Si(001)-2×1 with adsorbed H on all spectator sites, band of the C-C stretch of CH bonded to C and Si (one mode per cell) at the reacting site after the step C2H2(g) → C2H2* (at the two atoms of one dimer (bare Si and bare Si)), lateral cell size 2.4 nm²
functional: r2SCAN+rVV10
remark: the product may have lower forms
band position (harmonic approximation): 1482 cm^-1
harmonic freq. (deuterated, H → D): 1452 cm^-1

α-cristobalite SiO2(101) with 4.9 single silanols per nm², band of the symmetric Mo-Cl stretch of Cl bonded to Mo (one mode per cell) at the reacting site before the step O-MoCl4* + H2O → O-MoCl3(OH)* + HCl (earlier: MoCl5 binds at O-H and loses Cl as HCl), 1.6 nm² cell
functional: r2SCAN+rVV10
remark: such values missed their lab check in r2SCAN+rVV10; less sure, as it couples to atoms that were held
band position (harmonic approximation): 401 cm^-1
harmonic freq. (deuterated, H → D): 402 cm^-1

zinc-blende SiGe, gallium-on-silicon substitution complexed with the hydrogen interstitial, an ordered alloy, charge 0, Cs symmetry, local vibrational mode: the 3rd highest of 4 found about its light atoms, mostly of atoms other than the defect's H, in a phonon gap
functional: DFT-r2SCAN
remark: its lab check passed, but had no case like this
harmonic wavenumber ν̃: 294 cm^-1
harmonic mode frequency ω (64-site supercell, Brillouin zone sampled at one point): 296 cm^-1
wavenumber ν̃ in the harmonic approximation for ²H on the defect's H site: 292 cm^-1

gaseous ReOCl, name: chlorooxorhenium
functional: ωB97X-D3(BJ)
harmonic frequency 1 of 3 (lowest to highest): 154 cm^-1
harmonic frequency 2 of 3 (lowest to highest): 418 cm^-1
harmonic frequency 3 of 3 (lowest to highest): 1094 cm^-1

InGaZnO4 [P2/m], Al on Zn's site next to interstitial O, Ga and Zn ordered in rows, charge -1, C1 symmetry, local vibrational mode: the 4th highest of 5 found about its light atoms
functional: DFT-r2SCAN
remark: its lab check passed, but had no case like this; further local modes may be missing
harmonic wavenumber ν̃: 766 cm^-1
harmonic vibrational frequency with ¹⁸O substituted for ¹⁶O at the defect O atom: 763 cm^-1

bare Co(0001), band of the twist of CH2 bonded to C and S (mixed with the rock of CH3 bonded to C; the higher in wavenumber of 2 such; one mode per cell) at the reacting site after the step EtSH → SEt* + H* (EtSH dissociates at a bond to H), 0.8 nm² cell
functional: rev-vdW-DF2
remark: such values missed their lab check in r2SCAN+rVV10; the product may have lower forms
band position (harmonic approximation): 1208 cm^-1

ZrSiO4 [I41/amd], P on Si's site next to a vacancy of Zr, charge -3, C2v symmetry, local vibrational mode: the 2nd highest of 2
functional: HSE06 at r2SCAN's lattice
remark: its lab check passed, but had no case like this; may lie within the host's longitudinal optical band
harmonic wavenumber ν̃: 1150 cm^-1

AlN(10-10) fully covered with Al–NH2 and N–H groups (one adsorbate per top-layer Al or N), band of the wag of NH2 bonded to Al (one mode per cell) at the reacting site after the step N-H* + HfCl4 → N-HfCl3* + HCl, lateral cell size 0.9 nm²
functional: HSE06-D3(BJ)
remark: the product may have lower forms; less sure, as it couples to atoms that were held
band position (harmonic approximation): 494 cm^-1

otherwise H-covered Ge(110), band of the Ge-S stretch of SH bonded to Ge (one mode per cell) at the reacting site after the step H2S(g) → SH* + H* (at two bonded surface atoms (bare Ge and bare Ge)), 1.4 nm² cell
functional: rev-vdW-DF2
remark: the product may have lower forms
band position (harmonic approximation): 348 cm^-1

gaseous GaHI⁻, singlet, anion of: hydridoiodogallium
functional: ωB97X-D3(BJ)
harmonic frequency 1 of 3 (lowest to highest): 154 cm^-1
harmonic frequency 2 of 3 (lowest to highest): 553 cm^-1
harmonic frequency 3 of 3 (lowest to highest): 1419 cm^-1

wurtzite ZnO, aluminum-on-zinc substitution complexed with a nitrogen-on-oxygen substitution, charge 0, Cs symmetry, local vibrational mode: the 9th highest of 9, in a phonon gap
functional: DFT-r2SCAN
remark: its lab check passed, but had no case like this
harmonic wavenumber ν̃: 311 cm^-1

m-HfO2, titanium-on-hafnium substitution complexed with the hydrogen interstitial, charge +1, C1 symmetry, local vibrational mode: the 2nd highest of 2, a bend or wag of H across its bond to O
functional: PBEsol at r2SCAN's lattice
harmonic wavenumber ν̃: 931 cm^-1